monoclinic hafnium dioxide, nearest-neighbor S_O–Si_Hf pair, charge +1, spin 1/2, on the O site with 4 Hf at a mean 2.20 Å, about C1 symmetry, nucleus: Hf with 6 O at 1.99 to 2.22 Å and 1 S at 2.57 Å, 2.57 Å from the atom with the most spin
functional: HSE06
remark: this charge is never the stable one; the isotropic part lacks core polarization
¹⁷⁷Hf isotropic hyperfine parameter a_iso: 4.28 MHz
dipolar ¹⁷⁷Hf hyperfine coupling constant T (A∥ = a_iso + 2T): 4.24 MHz

diffusion of the pair of substitutional S and a vacancy on Al sites along the (101)[010] symmetric tilt grain boundary in θ-CuAl2
functional: PBEsol
remark: not checked against measurements; a path might leave an antisite behind; a lower structure of the clean boundary exists
migration activation energy Ea,m parallel to [010]: 1.15 eV
migration activation energy Ea,m parallel to [-101]: 1.15 eV
lowest activation energy for migration along the boundary minus that in the bulk: 0.29 eV
migration barrier in the easiest direction minus the bulk's, plus the segregation energy: -0.23 eV

monoclinic zirconium oxide, point defect Sr_Zr, net spin 1 μB at charge -1 and 0 μB at charge -2
functional: HISS
remark: one charge is never the lowest (negative U); such values missed their lab check
full width at half maximum of the emission band at 0 K for electron capture at charge -1: 0.70 eV

boron and gadolinium co-doped zinc blende AlN, 16.7 at.% B and 16.7 at.% Gd on the cation sublattice, stress-free, one quasi-random Al32B8Gd8N48 cell
functional: LDA
remark: not checked against measurements
a-axis lattice parameter: 4.391 angstrom

Ti2AlC (space group P63/mmc, #194), lanthanum diffusing by the vacancy mechanism, on Al's site, paired with a vacancy of Al
functional: PBEsol on r²SCAN geometries
remark: the same calculation in r2SCAN missed its lab check; diffusion in real samples may be far faster
activation energy of diffusion with equilibrium vacancies, referenced to bulk Al: 3.35 eV

Mo(110) with no preadsorbed species, band of the wag of H bonded to Mo and Si (mixed with the motion of the slab's own bonds; one mode per cell) at the reacting site after the step Si2H6 → SiH3* + SiH3*, 1.1 nm² cell
functional: r²SCAN+rVV10
remark: such values missed their lab check in r2SCAN+rVV10; the product may have lower forms
vibrational frequency in the harmonic approximation: 307 cm^-1
ν̃_harm with H replaced by ²H: 252 cm^-1

P substituting for Cu at the metastable form of the coincidence interface of Al-terminated θ-CuAl2(001) with N-terminated WC-type TaN(0001), one solute atom per 1.08 nm², matched at 3:15 surface cells, rotated by 15°, TaN strained by 0.1% and -3.7%
functional: PBEsol
remark: not checked against measurements; an idealized interface, with no sites tried inside the TaN; the clean interface may be only metastable; a lower structure may exist
energy of the solute at its most stable segregation site minus that on a substitutional site in bulk CuAl2: -0.97 eV

amorphous In-Zn oxide (In:Zn = 1:2), In atom (bonded to 6 O at 2.09 to 2.30 Å), defect-free, quenched sample 4
functional: r²SCAN with semicore states
remark: such values missed their lab check, which had only other elements; a learned potential made the glass
C_Q(¹¹⁵In): -164 MHz